DFT results

[rev-vdW-DF2] substitutional Sc at the Si site 0.6 Å below the Co/Si-terminated CoSi(100) surface (remark: this method missed its lab check on pure metals): segregation energy (from the like site 4.4 Å deep, negative if this site is favored) = -0.87 eV
[BEEF-vdW on rescaled rev-vdW-DF2 geometries] single H_Si defect 2.7 Å beneath the Si-terminated IrSi(011) surface, axes b < a < c (remark: the same calculation in rev-vdW-DF2 missed its lab check on pure metals; reference state: a whole plane shifted sideways, so it may depend on the slab's size): segregation energy (from the like site 4.5 Å deep, negative if this site is favored) = 0.09 eV
[PBEsol on r2SCAN geometries] Rh (Fm-3m), Ge on Rh's site at the coherent twin boundary on (111) (remark: not checked against measurements): segregation energy (on the site near the fault that is lowest in r2SCAN, but not in this method, negative if bound) = -0.053 eV
[r2SCAN (VASP)] Au (Fm-3m), Te substituting for Au at the (111) coherent twin boundary (remark: not checked against measurements): segregation energy (on the site nearest the fault plane, negative if bound) = -0.066 eV
[r²SCAN] Hf (P63/mmc), H_i at the I2 fault lying in the (0001) plane (remark: not checked against measurements): segregation energy (on the lowest site in the fault, negative if bound) = -0.344 eV
[rev-vdW-DF2] C in place of one Ti atom in the top plane of the Ti(0001) surface, C relaxes off the site (remark: this method missed its lab check on pure metals; magnetic, but relaxed without spin; reference state: metastable, as a structure with a displaced host atom lies over 1 eV lower): segregation energy (from the like site 4.5 Å deep, negative if this site is favored) = -1.45 eV
[PBEsol on r2SCAN geometries] Os (P63/mmc), Te substituting for Os at the I2 intrinsic stacking fault on (0001) (remark: not checked against measurements; the reference site may not be converged): segregation energy (on the site nearest the fault plane, negative if bound) = -1.007 eV
[r2SCAN+rVV10 on rescaled rev-vdW-DF2 geometries] Zr substituting for one Si atom at a depth of 2.1 Å in Sc-terminated ScSi(010), axes c < a < b, Zr relaxes off the site (remark: the same calculation in rev-vdW-DF2 missed its lab check on pure metals; a host atom moved far off its site; reference state: run without spin, though it may be magnetic): segregation energy (from the like site 5.4 Å deep, negative if this site is favored) = -0.82 eV
[r2SCAN+rVV10 on rescaled rev-vdW-DF2 geometries] As in place of one Ti atom 1.3 Å below the Si-terminated C49-TiSi2(021) surface, axes a < c < b, As relaxes off the site (remark: the same calculation in rev-vdW-DF2 missed its lab check on pure metals; the real surface would probably be partly covered by its own adatoms; metastable, as the impurity lies lower away from the site; reference state: metastable, as a structure with a displaced host atom lies lower): segregation energy (from the like site 4.5 Å deep, negative if this site is favored) = -2.19 eV
[HSE06 on r2SCAN geometries] SZn (F-43m), He in an interstitial site at the intrinsic (111) stacking fault, charge 0 (remark: not checked against measurements): segregation energy (on the lowest site in the fault, negative if bound) = -0.172 eV
[r²SCAN] Zr (P63/mmc), F_i at the I2 fault lying in the (0001) plane (remark: not checked against measurements): segregation energy (on the lowest site in the fault, negative if bound) = -0.138 eV
[RPBE on rescaled rev-vdW-DF2 geometries] Mg substituting for one Ni atom at a depth of 1.4 Å in Al-terminated NiAl(100) (remark: the same calculation in rev-vdW-DF2 missed its lab check on pure metals): segregation energy (from the like site 4.3 Å deep, negative if this site is favored) = -0.23 eV